formula; case; theory; remark; result
free-standing (101) slab of tetragonal (P42/nmc) HfO₂ with 5 cation layers; indexed with a = 3.6 Å, b = 3.6 Å, c = 5.2 Å, coverage of 5 H₂O per 45 Å² on each surface; r2SCAN+rVV10; "not checked against measurements; it may have no barrier to the lower form; only metastable"; "average nearest-neighbour bond length in cation plane 1 counted inwards from the surface (mean of upper and lower faces) 2.118 Å; average nearest-neighbour bond length in cation plane 2 counted inwards from the surface (mean of upper and lower faces) 2.119 Å; average nearest-neighbour bond length in cation plane 3 counted inwards from the surface (mean of upper and lower faces) 2.137 Å"
freestanding ZrO₂ membrane with (100) faces and 6 cation layers, derived from the monoclinic P21/c polymorph; relaxed in-plane lattice parameters, as-cut surface areas, clean surfaces; r2SCAN+rVV10; not checked against measurements; "average nearest-neighbour bond length in cation plane 1 counted inwards from the surface (mean of upper and lower faces) 2.086 Å; average nearest-neighbour bond length in cation plane 2 counted inwards from the surface (mean of upper and lower faces) 2.138 Å; average nearest-neighbour bond length in cation plane 3 counted inwards from the surface (mean of upper and lower faces) 2.143 Å"
slab model of the orthorhombic Pca21 Hf₀.₅Zr₀.₅O₂ (100) surface (free-standing, 6 cation layers); P along c, Hf and Zr ordered on alternate planes, F substituted for 2 O per 26 Å² on each face, 2 F per O removed; r2SCAN+rVV10; not checked against measurements; "avg. bond length (cation layer no. 1 from the +P surface) 2.090 Å; avg. bond length (cation layer no. 2 from the +P surface) 2.142 Å; avg. bond length (cation layer no. 3 from the +P surface) 2.140 Å; avg. bond length (cation layer no. 4 from the +P surface) 2.140 Å; avg. bond length (cation layer no. 5 from the +P surface) 2.142 Å; avg. bond length (cation layer no. 6 from the +P surface) 2.085 Å"